When C5H6ClCrNO3 (space group Cc) is calculated with DFT-r2SCAN, the r2SCAN gap without SOC is 3.28 eV.